Relaxed structures from a DFT study of Mo substituting for Al at the coincidence interface of RuAl(110) with O-terminated α-quartz SiO2(0001)

They can include metastable forms and reference structures, such as a clean host or a free molecule. Learned potentials proposed many of the starting structures, and made any amorphous part.

A slab (Al65MoO72Ru66Si30, net moment 1.9 μB), relaxed in r2SCAN with the first 38 atoms held:
234
Lattice="0 8.4365 0 -14.9137 0 0 0 0 36.77" pbc="T T F"
Si -7.204 1.386 15.148
Si -12.244 1.448 15.185
Si -4.684 5.603 15.159
Si -9.737 5.685 15.162
Si -14.626 5.866 15.25
Si -2.287 1.564 15.309
O -5.94 1.934 15.997
O -3.353 5.96 16.013
O -13.342 0.714 16.137
O -10.944 1.733 16.104
O -10.786 4.905 16.141
O -5.75 5.009 16.231
O -13.321 6.007 16.181
O -8.534 6.11 16.173
O -8.107 0.61 16.287
O -1.005 1.626 16.315
O -3.445 1.168 16.419
O -0.766 5.387 16.441
Al -2.356 5.418 17.439
Al -5.171 1.172 17.478
Al -14.395 1.254 17.497
Ru -10.044 3.383 17.598
Ru -6.549 3.363 17.613
Al -11.093 0.989 17.743
Al -8.234 5.227 17.739
Al -11.251 5.661 17.727
Ru -9.485 7.542 17.656
Ru -12.856 7.611 17.681
Ru -3.693 7.573 17.708
Al -8.305 1.555 17.815
Ru -0.801 3.388 17.809
Al -14.129 5.356 17.78
Ru -6.838 7.683 17.772
Al -2.236 1.227 17.909
Ru -3.743 3.349 17.896
Al -5.337 5.646 17.859
Ru -0.823 7.485 17.901
Ru -12.723 3.238 17.984
O -13.851 2.838 6.516
O -3.94 2.79 6.52
O -1.364 6.989 6.505
O -8.907 2.719 6.586
O -11.407 6.955 6.597
O -6.419 6.984 6.592
O -14.807 1.983 7.496
O -4.861 2.014 7.595
O -12.311 6.102 7.625
O -2.321 6.217 7.551
O -9.784 1.903 7.669
O -7.321 6.193 7.673
Si -13.894 3.189 8.094
Si -8.885 3.175 8.137
Si -3.903 3.24 8.072
Si -6.386 7.439 8.143
Si -1.37 7.437 8.057
Si -11.424 7.354 8.165
O -2.024 0.366 8.549
O -9.603 4.502 8.648
O -4.53 4.609 8.582
O -12.161 0.229 8.693
O -7.047 0.356 8.651
O -14.597 4.505 8.655
O -2.67 2.877 9.045
O -12.681 2.799 9.082
O -7.62 2.885 9.1
O -10.179 7.028 9.141
O -5.139 7.108 9.112
O -0.158 7.074 9.058
Si -2.125 1.498 9.686
Si -14.579 5.692 9.739
Si -4.608 5.717 9.746
Si -12.165 1.428 9.768
Si -7.102 1.506 9.776
Si -9.632 5.644 9.783
O -10.678 1.659 10.346
O -13.098 5.897 10.349
O -0.686 1.807 10.356
O -8.163 5.869 10.413
O -3.164 5.987 10.425
O -5.651 1.749 10.45
O -3.145 0.978 10.831
O -8.156 1.051 10.916
O -5.642 5.191 10.874
O -13.168 1.052 10.991
O -10.643 5.183 10.965
O -0.664 5.326 10.96
Si -4.581 1.187 11.531
Si -9.639 1.252 11.516
Si -7.1 5.387 11.538
Si -14.644 1.339 11.578
Si -12.116 5.462 11.561
Si -2.138 5.508 11.582
O -5.073 8.215 12.143
O -0.334 0.001 12.245
O -7.545 3.987 12.212
O -2.606 4.081 12.176
O -10.071 8.3 12.214
O -12.645 4.136 12.306
O -9.653 2.458 12.59
O -12.093 6.668 12.631
O -4.419 2.253 12.74
O -14.618 2.487 12.718
O -7.03 6.535 12.671
O -2.111 6.603 12.781
Si -8.616 3.459 13.312
Si -3.534 3.455 13.337
Si -6.039 7.633 13.307
Si -11.106 7.739 13.321
Si -13.642 3.555 13.438
Si -1.216 7.783 13.425
O -6.902 0.408 13.913
O -11.974 0.524 13.894
O -4.506 4.581 13.928
O -9.375 4.741 13.912
O -14.522 4.74 14.098
O -2.16 0.431 14.164
O -7.921 2.687 14.529
O -5.181 6.995 14.503
O -10.321 7.053 14.541
O -12.827 2.853 14.633
O -2.597 2.951 14.567
O -0.221 7.22 14.565
Ru -12.732 1.354 19.647
Ru -6.721 1.246 19.701
Ru -3.725 5.441 19.712
Ru -9.725 5.493 19.737
Ru -0.83 5.542 19.743
Ru -0.732 1.233 19.794
Ru -9.741 1.259 19.777
Ru -3.824 1.292 19.782
Al -8.246 3.376 19.759
Al -5.329 3.401 19.85
Ru -12.699 5.441 19.759
Ru -6.783 5.499 19.776
Al -11.221 7.583 19.754
Al -5.24 7.584 19.804
Al -14.317 3.423 19.93
Al -11.103 3.402 19.916
Al -2.229 3.351 19.894
Al -14.136 7.593 19.855
Al -8.262 7.599 19.86
Al -2.346 7.638 19.878
Al -8.215 1.246 21.874
Al -14.182 1.266 21.913
Al -11.241 1.279 21.89
Al -5.291 1.276 21.909
Al -2.283 1.258 21.893
Ru -12.711 3.38 21.928
Ru -9.693 3.365 21.949
Ru -6.784 3.383 21.898
Ru -3.779 3.369 21.918
Al -14.216 5.49 21.893
Al -11.206 5.476 21.899
Al -8.259 5.506 21.902
Al -5.247 5.476 21.872
Al -2.291 5.491 21.913
Ru -12.691 7.592 21.897
Ru -9.752 7.602 21.914
Ru -6.742 7.588 21.922
Ru -3.788 7.596 21.919
Ru -0.778 7.593 21.912
Ru -0.796 3.374 21.971
Ru -12.718 1.245 24.025
Ru -9.726 1.273 24.02
Ru -6.758 1.262 24.022
Ru -3.771 1.266 24.008
Ru -0.788 1.262 24.012
Al -14.166 3.373 24.039
Al -11.236 3.374 24.032
Al -5.295 3.372 24.005
Al -2.296 3.375 24.033
Ru -12.723 5.501 24.018
Ru -9.729 5.475 24.034
Ru -6.746 5.488 24.009
Ru -3.78 5.485 24.011
Ru -0.785 5.486 24.013
Al -14.217 7.592 24.024
Al -11.218 7.592 24.034
Al -8.266 7.591 24.033
Al -5.25 7.596 24.025
Al -2.271 7.591 24.022
Al -8.22 3.377 24.051
Al -11.223 1.259 26.033
Al -11.234 5.491 26.033
Al -8.238 1.243 26.08
Al -14.235 1.286 26.1
Al -5.248 1.265 26.11
Al -2.277 1.252 26.107
Ru -3.818 3.375 26.09
Ru -0.764 3.376 26.109
Al -14.23 5.463 26.1
Al -8.227 5.506 26.076
Al -5.253 5.484 26.113
Al -2.278 5.497 26.107
Ru -6.745 7.594 26.135
Ru -3.748 7.592 26.133
Ru -6.819 3.373 26.223
Ru -12.778 7.594 26.244
Ru -0.741 7.592 26.193
Ru -12.631 3.373 26.254
Ru -9.69 3.377 26.263
Ru -9.777 7.591 26.321
Al -2.309 3.373 27.987
Ru -9.794 1.207 28.138
Ru -12.675 1.334 28.137
Ru -12.677 5.414 28.138
Ru -9.793 5.541 28.134
Ru -6.767 1.264 28.231
Al -14.329 3.373 28.233
Al -5.225 3.376 28.175
Ru -6.767 5.484 28.231
Al -5.203 7.593 28.175
Al -2.246 7.593 28.246
Ru -3.75 1.268 28.333
Ru -0.818 1.26 28.289
Ru -3.749 5.48 28.334
Ru -0.818 5.488 28.289
Ru -14.123 7.592 28.448
Mo -8.115 7.593 28.384
Ru -10.991 3.375 28.497
Ru -8.379 3.373 28.484
Ru -11.533 7.591 28.521
Al -5.297 1.301 30.148
Al -5.298 5.455 30.147
Al -14.12 1.141 30.153
Al -8.326 1.384 30.209
Al -2.233 1.983 30.226
Ru -12.796 3.373 30.227
Al -2.234 4.762 30.225
Al -8.327 5.361 30.207
Al -14.121 5.604 30.154
Ru -9.709 7.591 30.214
Al -11.237 1.309 30.266
Al -11.236 5.437 30.266

A slab (Al65MoO72Ru66Si30, net moment 1.3 μB), relaxed in r2SCAN with the first 38 atoms held:
234
Lattice="0 8.4365 0 -14.9137 0 0 0 0 36.77" pbc="T T F"
Si -7.204 1.386 15.148
Si -12.244 1.448 15.185
Si -4.684 5.603 15.159
Si -9.737 5.685 15.162
Si -14.626 5.866 15.25
Si -2.287 1.564 15.309
O -5.94 1.934 15.997
O -3.353 5.96 16.013
O -13.342 0.714 16.137
O -10.944 1.733 16.104
O -10.786 4.905 16.141
O -5.75 5.009 16.231
O -13.321 6.007 16.181
O -8.534 6.11 16.173
O -8.107 0.61 16.287
O -1.005 1.626 16.315
O -3.445 1.168 16.419
O -0.766 5.387 16.441
Al -2.356 5.418 17.439
Al -5.171 1.172 17.478
Al -14.395 1.254 17.497
Ru -10.044 3.383 17.598
Ru -6.549 3.363 17.613
Al -11.093 0.989 17.743
Al -8.234 5.227 17.739
Al -11.251 5.661 17.727
Ru -9.485 7.542 17.656
Ru -12.856 7.611 17.681
Ru -3.693 7.573 17.708
Al -8.305 1.555 17.815
Ru -0.801 3.388 17.809
Al -14.129 5.356 17.78
Ru -6.838 7.683 17.772
Al -2.236 1.227 17.909
Ru -3.743 3.349 17.896
Al -5.337 5.646 17.859
Ru -0.823 7.485 17.901
Ru -12.723 3.238 17.984
O -13.849 2.84 6.516
O -3.939 2.791 6.52
O -1.364 6.988 6.505
O -8.907 2.719 6.586
O -11.407 6.955 6.597
O -6.419 6.984 6.592
O -14.806 1.984 7.495
O -4.86 2.014 7.595
O -12.311 6.102 7.625
O -2.322 6.218 7.552
O -9.784 1.904 7.669
O -7.321 6.194 7.673
Si -13.893 3.19 8.094
Si -8.885 3.176 8.137
Si -3.902 3.24 8.072
Si -6.386 7.44 8.142
Si -1.37 7.438 8.057
Si -11.424 7.354 8.165
O -2.023 0.368 8.548
O -7.046 0.358 8.65
O -9.603 4.503 8.647
O -4.53 4.61 8.582
O -12.162 0.229 8.693
O -14.597 4.506 8.655
O -2.67 2.877 9.045
O -12.681 2.799 9.082
O -7.62 2.885 9.101
O -10.179 7.028 9.141
O -5.139 7.108 9.113
O -0.158 7.074 9.058
Si -2.125 1.499 9.686
Si -14.579 5.693 9.74
Si -4.608 5.717 9.746
Si -12.166 1.428 9.768
Si -7.102 1.507 9.776
Si -9.632 5.644 9.783
O -10.678 1.659 10.346
O -13.098 5.897 10.349
O -0.686 1.807 10.356
O -8.163 5.869 10.413
O -3.164 5.987 10.425
O -5.651 1.75 10.451
O -3.145 0.978 10.829
O -8.156 1.05 10.915
O -5.642 5.191 10.874
O -13.168 1.052 10.991
O -10.643 5.182 10.965
O -0.664 5.326 10.961
Si -4.581 1.187 11.531
Si -9.639 1.252 11.515
Si -7.1 5.387 11.538
Si -14.644 1.339 11.579
Si -12.116 5.462 11.56
Si -2.138 5.508 11.582
O -5.073 8.215 12.143
O -0.334 0.001 12.245
O -7.545 3.987 12.213
O -2.606 4.081 12.177
O -10.07 8.3 12.214
O -12.646 4.136 12.306
O -9.652 2.458 12.589
O -12.093 6.668 12.631
O -4.418 2.252 12.74
O -14.618 2.487 12.718
O -7.029 6.535 12.671
O -2.111 6.603 12.781
Si -8.616 3.459 13.312
Si -3.534 3.455 13.337
Si -6.039 7.633 13.307
Si -11.106 7.739 13.321
Si -13.642 3.555 13.438
Si -1.216 7.783 13.425
O -6.902 0.408 13.913
O -11.974 0.524 13.894
O -4.506 4.581 13.928
O -9.375 4.741 13.912
O -14.522 4.74 14.098
O -2.16 0.431 14.164
O -7.921 2.687 14.529
O -5.181 6.995 14.502
O -10.321 7.053 14.542
O -12.827 2.854 14.633
O -2.596 2.951 14.567
O -0.221 7.22 14.566
Ru -12.732 1.353 19.648
Ru -6.72 1.247 19.7
Ru -3.725 5.441 19.714
Ru -9.725 5.492 19.737
Ru -0.831 5.542 19.742
Ru -0.733 1.232 19.795
Ru -9.741 1.257 19.775
Ru -3.823 1.292 19.783
Al -8.248 3.375 19.755
Al -5.327 3.401 19.848
Ru -12.699 5.44 19.759
Ru -6.783 5.498 19.776
Al -11.223 7.582 19.752
Al -5.238 7.583 19.806
Al -14.319 3.422 19.929
Al -11.102 3.401 19.91
Al -2.229 3.351 19.895
Al -14.138 7.592 19.858
Al -8.26 7.598 19.858
Al -2.347 7.637 19.884
Al -8.217 1.245 21.873
Al -14.182 1.265 21.914
Al -11.237 1.276 21.89
Al -5.291 1.275 21.912
Al -2.284 1.256 21.903
Ru -12.705 3.379 21.921
Ru -9.695 3.365 21.941
Ru -6.789 3.381 21.888
Ru -3.779 3.368 21.913
Al -14.215 5.49 21.894
Al -11.203 5.476 21.899
Al -8.26 5.505 21.901
Al -5.248 5.475 21.876
Al -2.292 5.491 21.922
Ru -12.691 7.591 21.898
Ru -9.749 7.601 21.907
Ru -6.741 7.587 21.924
Ru -3.792 7.594 21.93
Ru -0.78 7.592 21.918
Ru -0.795 3.373 21.969
Ru -12.713 1.243 24.026
Ru -9.725 1.279 24.017
Ru -6.766 1.262 24.022
Ru -3.778 1.278 24.026
Ru -0.782 1.278 24.024
Al -14.144 3.373 24.02
Al -11.238 3.374 24.029
Al -8.217 3.377 24.049
Al -5.312 3.371 23.974
Al -2.297 3.374 24.021
Ru -12.717 5.503 24.019
Ru -9.728 5.468 24.031
Ru -6.752 5.487 24.01
Ru -3.786 5.471 24.029
Ru -0.779 5.47 24.025
Al -14.22 7.592 24.022
Al -11.21 7.591 24.023
Al -8.268 7.59 24.029
Al -5.26 7.595 24.049
Al -2.27 7.591 24.024
Al -11.224 1.273 26.047
Al -11.234 5.476 26.048
Al -8.234 1.241 26.098
Al -5.282 1.249 26.117
Al -2.271 1.206 26.085
Al -14.21 1.278 26.093
Ru -3.814 3.375 26.12
Ru -0.768 3.375 26.145
Al -14.206 5.47 26.093
Al -8.224 5.508 26.095
Al -5.287 5.5 26.119
Al -2.271 5.542 26.084
Ru -6.769 7.594 26.148
Ru -9.684 3.376 26.242
Ru -6.795 3.373 26.198
Ru -12.761 7.593 26.245
Ru -9.829 7.59 26.24
Ru -3.754 7.592 26.151
Ru -0.714 7.592 26.207
Ru -12.648 3.373 26.26
Mo -2.313 3.374 28.043
Ru -9.782 1.194 28.146
Ru -9.781 5.553 28.142
Ru -12.686 1.337 28.158
Al -5.283 3.374 28.213
Ru -12.687 5.41 28.161
Al -8.155 7.593 28.231
Al -5.275 7.593 28.17
Al -2.246 7.592 28.247
Ru -0.795 1.236 28.258
Ru -6.756 1.285 28.28
Ru -3.752 1.25 28.292
Al -14.316 3.373 28.301
Ru -6.755 5.465 28.283
Ru -3.753 5.498 28.288
Ru -0.795 5.512 28.259
Ru -8.382 3.374 28.448
Ru -10.957 3.375 28.503
Ru -14.057 7.591 28.467
Ru -11.478 7.591 28.471
Al -14.149 1.246 30.174
Al -5.247 1.237 30.161
Al -8.352 1.384 30.173
Al -2.224 1.917 30.214
Ru -12.707 3.374 30.246
Al -2.228 4.831 30.214
Al -8.354 5.363 30.172
Al -14.152 5.498 30.177
Al -5.242 5.507 30.162
Ru -9.672 7.591 30.219
Al -11.232 1.223 30.28
Al -11.231 5.524 30.28
